Computed values

Calculations on a Se_Br center in BeBr₄Cu₂ (I-42m) (site fraction 1/20) with HSE yield a theoretical width of the largest electronic gap close to EF of 2.454 eV, a theoretical energy of the lowest unoccupied state relative to the highest occupied state of 1.053 eV, a total spin moment ms of the cell of 1 μB and a highest spin moment of any atom of 0.285 μB.
Calculations on Br₄InK₂Na (P2/m) with PBE0-1/3 yield a theoretical width of the largest electronic gap close to EF of 4.841 eV and a theoretical energy of the lowest unoccupied state relative to the highest occupied state of 4.841 eV.
Calculations on the (111) BIr₆Zr₂ surface (Fm-3m) (18.6 Å thick layer) with HSE yield an electron work function of 5.3 eV.
With r2SCAN+rVV10, we obtain for the (010) PdPtSi₂ surface (P2₁/m) (5.3 Å thick layer) an electron work function of 4.8 eV.
With HSE06+SOC, we obtain for an I_Se center (site 2 of 3) in monoclinic As₂Se₃ (site fraction 1/24) a theoretical energy of the lowest unoccupied state relative to the highest occupied state of 1.002 eV, a total spin moment ms of the cell of 0.993 μB, a highest spin moment of any atom of 0.335 μB and a maximum absolute local orbital moment of 0.005 μB.
With GGA-PBEsol, we obtain for a neutral Sbᵢ center in Sb₃Zr₅ (P6₃/mcm) (48-atom simulation cell, Sb-rich chemical potentials) an E_form of -1.7 eV.
Calculations on the (100) IrO₄Ta surface (C2/m) (11.9 Å thick layer) with HSE yield a theoretical bandgap of 2.6 eV.
With HSE12, we obtain for a two-dimensional (2D) nanosheet of Mo₂Nb₂O₁₁ (R-3m) (1 layer thick) an ionization potential (IP) of 10.2 eV.